Ca2PdPtH8 (#12) | RPA@r2SCAN | energy of mixing from CaPtH4 and CaPdH4 in the Immm structure: 0.801 meV/atom